DFT results

## a-As<sub>20</sub>In<sub>8</sub>Se<sub>46</sub>Te<sub>26</sub>
r2SCAN+rVV10 results
remark: a learned potential made the glass
average Z*(As): 1.88 e
average Z*(In): 3.21 e
average Z*(Se): -1.63 e
average Z*(Te): 0.44 e

## a-Sb<sub>53</sub>Se<sub>21</sub>Te<sub>26</sub>
r2SCAN+rVV10 results
remark: a learned potential made the glass
average Z*(Sb): 2.07 e
average Z*(Se): -2.61 e
average Z*(Te): -2.08 e

## an amorphous solid of 51.0% B2O3, 40.0% BaO, 9.0% Al2O3 by moles
r2SCAN+rVV10 results
remark: a learned potential made the glass
average Z*(Al): 2.72 e
average Z*(B): 2.12 e
average Z*(Ba): 2.63 e
average Z*(O): -1.69 e

## a-Si<sub>0.63</sub>La<sub>0.37</sub>O<sub>x</sub>N<sub>y</sub> (N/(N+O) = 0.6)
r2SCAN+rVV10 results
remark: a learned potential made the glass
average Z*(La): 4.03 e
average Z*(N): -2.63 e
average Z*(O): -2.27 e
average Z*(Si): 3.15 e

## amorphous As7Se60S33
r2SCAN+rVV10 results
remark: a learned potential made the glass
average Z*(As): 1.48 e
average Z*(S): -0.30 e
average Z*(Se): 0.00 e

## a-Si<sub>0.51</sub>K<sub>0.28</sub>B<sub>0.16</sub>Li<sub>0.05</sub>O<sub>1.425</sub>
r2SCAN+rVV10 results
remark: a learned potential made the glass; the cells have voids
average Z*(B): 2.04 e
average Z*(K): 1.16 e
average Z*(Li): 1.00 e
average Z*(O): -1.56 e
average Z*(Si): 3.00 e

## a-Zr<sub>0.55</sub>Ti<sub>0.25</sub>Hf<sub>0.2</sub>O<sub>2</sub>
r2SCAN+rVV10 results
remark: a learned potential made the glass
average Z*(Hf): 5.17 e
average Z*(O): -2.58 e
average Z*(Ti): 4.89 e
average Z*(Zr): 5.26 e

## a-Si<sub>0.69</sub>Al<sub>0.31</sub>O<sub>x</sub>N<sub>y</sub> (N/(N+O) = 0.65)
r2SCAN+rVV10 results
remark: a learned potential made the glass
average Z*(Al): 2.81 e
average Z*(N): -2.34 e
average Z*(O): -2.00 e
average Z*(Si): 3.22 e